DFT results

Cr7Ir (#139) by r²SCAN (remark: doubtful) -> net moment 0.38 μB/atom
CsRbMg2P2 (P4mm) by LDA (VWN) -> calculated band gap 1.27 eV
BaYCuSe3 (#63), ε_biax = -2% in the (001) plane by r²SCAN -> energy relative to the unstrained cell 7.675 meV/atom, mean in-plane stress, positive in tension -2.455 GPa
CuAg2In (#139) by HISS -> volume 17.2 Å³/atom
In2B4As3Bi3 (#156), constrained to the In2B4As3Sb3 lattice by r²SCAN -> calculated band gap 0.00 eV
B11 TiAu (#129), +1.6% axial strain in the [001] direction by rev-vdW-DF2 (remark: without LO-TO splitting) -> top optical phonon 282 cm-1
CoSi (#62) by r²SCAN -> longest distance from Co to its first shell of neighbours 2.356 Å
Sb2AsP9 (#1) by rVV10 -> density of states within about 0.4 eV of the Fermi level 0.217 states/eV per atom
Ca6Si2SO (#12) by r2SCAN+rVV10 -> hole mass (harmonic mean over directions) 0.245 m_e
Hf5Ga2C3 (#166) by r²SCAN -> energy of formation -0.94 eV/atom
Pd4Se3S5 (P3m1) by PET-OMat-S (machine-learned potential) (remark: doubtful: it includes the strain energy of another functional's geometry) -> energy of formation -0.21 eV/atom
Pb2SnSe2Te (P-3m1), +4.5% biaxial strain in the (10-10) plane by rev-vdW-DF2 -> lowest optical phonon at the zone centre (negative if imaginary) -59.90 cm⁻¹
CdHg4Zn3S8 (#156) by r²SCAN (remark: without LO-TO splitting) -> top optical phonon 332 cm-1
Sr2Zn2OSe2F2 (I4/mmm) by GGA-PBEsol -> volume 17.0 Å³/atom
BaAuZn2 (#160), constrained to the BaCuZn2 lattice by HSE -> density of states within about 0.2 eV of the Fermi level 0.421 states/eV per atom, mean Fermi velocity 7.080 10⁵ m/s
MgCd2S2Te (#156), P = 1.5 GPa by r²SCAN (remark: without LO-TO splitting) -> top optical phonon 311 cm-1
chalcopyrite ZnSiSb2, ε_biax = +0.5% in the (100) plane by HSE (remark: without LO-TO splitting) -> top optical phonon 349 cm-1
Al3As2Sb (#156) by GGA-PBEsol -> lowest optical phonon at the zone centre (negative if imaginary) 35.28 cm⁻¹, mean lattice thermal conductivity at 300 K 22.44 W/(m K), lattice thermal conductivity across the c axis at 300 K 27.19 W/(m K), mean lattice thermal conductivity at 300 K with a single isotope of each element 22.59 W/(m K)
InAl4P5 (#160) by LAK (remark: doubtful: it includes the strain energy of another functional's geometry) -> energy of formation -0.68 eV/atom
LaYSeS (#8) by HSE -> density of states within about 0.4 eV of the Fermi level 0.348 states/eV per atom
Ca2AsCl (#123) by WC -> volume 24.8 Å³/atom
Pb2AlTaO6 (#225) by SevenNet-0 (machine-learned potential) -> energy of formation -2.24 eV/atom
ScGaAlN3 (#107) by GGA-PBEsol -> elastic constant C13 159.5 GPa, elastic constant C33 377.6 GPa, elastic constant C44 196.2 GPa, Poisson's ratio (Hill average) 0.216, longitudinal speed of sound in a polycrystal 9.107 km/s, transverse speed of sound in a polycrystal 5.484 km/s
Ti5Cu (#65) by HSE -> lowest optical phonon at the zone centre (negative if imaginary) 112.6 cm⁻¹
CuAl (#221) by HISS -> density of states within about 0.2 eV of the Fermi level 0.280 states/eV per atom, mean Fermi velocity 9.107 10⁵ m/s
CdZn2In2O6 (#160), ε_biax = -1.5% in the (11-20) plane by GGA-PBEsol -> calculated smallest direct gap 0.421 eV
MgTiZn (#129), constrained to the MgHfZn lattice by r2SCAN+SOC -> density of states within about 0.2 eV of the Fermi level 0.655 states/eV per atom
Zr6ZnP2 (#189) by PET-OMat-S (machine-learned potential) -> volume 19.2 Å³/atom
ZnHfO3 (R3c) by r²SCAN -> mean electron mass 0.41 m_e
RbKNa2SeS (#44) by r²SCAN -> mean electronic relative permittivity 3.410, long-wavelength refractive index (mean over directions) 1.847
HgMg3S4 (#115) by GGA-PBEsol -> bulk modulus 59 GPa
ZrRhPdAu (#47) by MACE-MPA-0 (machine-learned potential) -> shear modulus (Hill average) 80.92 GPa, Young's modulus (Hill average) 213.8 GPa, Poisson's ratio (Hill average) 0.321, longitudinal speed of sound in a polycrystal 4.971 km/s, transverse speed of sound in a polycrystal 2.552 km/s, elastic Debye temperature 333.4 K